Pb2MgS3 in P-3m1
functional: PET-OMat-S (machine-learned potential)
Hill-averaged shear modulus G_H: 29.53 GPa
modulus of elasticity (Hill average): 75.59 GPa
single-crystal elastic constant C11: 83.82 GPa
single-crystal elastic constant C12: 36.08 GPa
single-crystal elastic constant C13: 44.19 GPa
single-crystal elastic constant C33: 103.8 GPa

ZrW₂O₈ in P3̄m1
functional: rVV10
remark: doubtful: it relaxed to a cell whose proportions differ from the given one's by over 8%
single-crystal elastic constant C11: 85.62 GPa
single-crystal elastic constant C12: 105.3 GPa
single-crystal elastic constant C13: 25.85 GPa
single-crystal elastic constant C33: 12.14 GPa
highest zone-center phonon frequency of the computed cell: 1002 1/cm

ScZrRuPt in F4̄3m
functional: BLYP
DOS near E_F (about ±0.2 eV): 0.778 states/eV per atom
Fermi velocity averaged over the Fermi surface: 4.362 10⁵ m/s

CdSe in P3₂21, at the lattice parameters of HgSe
functional: HSE06+D3
calculated electronic band gap: 0.72 eV
experiment: CdSe (phase not stated): band gap 1.7 eV (n-type electrode)

Y₆Al₅InO₁₈ in Cm
functional: PBEsol
effective mass of electrons: 0.53 m0

ScNb₃Zr₂ in P6̄2m
functional: HSE06
remark: doubtful: it includes the strain energy of another functional's geometry
formation energy per atom: 0.24 eV/atom

KB2BiO6 in R-3
functional: SevenNet-l3i5 (machine-learned potential)
minimum optical phonon frequency ω_min at the Γ point (imaginary modes negative): 98.64 1/cm

Zr₄PN₃ in Pm3̄m
functional: PBEsol
formation energy per atom: -1.51 eV/atom

Mg₃ZnO₄ in Pm3̄m, at a pressure of 15 GPa
functional: r2SCAN
mean κ_lat (T = 300 K): 48.90 W/(m·K)
mean phonon thermal conductivity κ_ph at room temperature, excluding phonon-isotope scattering: 52.69 W/(m·K)

Cs₂LiInF₆ in P3̄m1
functional: GLLB-SC
calculated electronic band gap: 10.06 eV

Mg₂CdHgTe₄ in Pm
functional: r2SCAN
formation energy per atom: -0.64 eV/atom

Cd₄SSe₃ in P3m1
functional: PET-OMAD-S (machine-learned potential)
mean atomic volume: 27.3 Å^3/atom

ZrTi₃N₂S₂ in P3m1
functional: SevenNet-0 (machine-learned potential)
single-crystal elastic constant C44: 110.6 GPa
Poisson's ratio from the Hill-averaged bulk and shear moduli: 0.296
v_L (polycrystal): 7.372 km/s
polycrystalline transverse sound velocity: 3.969 km/s
θ_D from the mean sound velocity: 565.1 K

HfS2 in Fd-3m
functional: DD-r²SCANH
calculated smallest direct gap: 1.677 eV

HfSiSe₄ in I4₁/amd
functional: HSE06
calculated smallest direct gap: 1.845 eV

Ag₃TiF₇ in R3m, under uniaxial strain of -1% in the [112̄0] direction
functional: optB88-vdW
calculated smallest direct gap: 1.665 eV

InPS3 in C2/m
functional: r²SCAN+D3(BJ)
theoretical density: 3.735 g/cc
nearest-neighbor distance averaged over all atoms: 2.358 angstrom
cell parameter a: 18.90 angstrom
b-axis lattice constant: 3.722 angstrom
c-axis lattice parameter: 6.126 angstrom
lattice parameter β (conventional cell): 93.33 °

MgAgSe2O6 in C2/m, -1.2% uniaxial strain along [100]
functional: SCAN
DOS near E_F (about ±0.2 eV): 0.244 states/eV per atom

TaCu in Cmmm, at the lattice parameters of TaAl
functional: r2SCAN
nearest-neighbor distance averaged over all atoms: 2.815 angstrom
⟨d⟩ from the Cu site to its 12 NNs: 2.866 angstrom

Mg2Cd4S3Se3 in P3m1, +1% biaxial strain in the (0001) plane
functional: r2SCAN
calculated smallest direct gap: 1.605 eV

IrPTe in Pca21
functional: r²SCAN0
calculated electronic band gap: 2.15 eV

V₃C₄ in Immm, at the lattice parameters of V₃B₄
functional: HSE06
calculated electronic band gap: 0.00 eV

LaCu₄Ag₂ in I4/mmm
functional: PBEsol
bulk elastic modulus: 107 GPa

Cu₂SiSe₃ in Imm2
functional: PET-OMat-S (machine-learned potential)
highest zone-center phonon frequency of the computed cell: 409.5 1/cm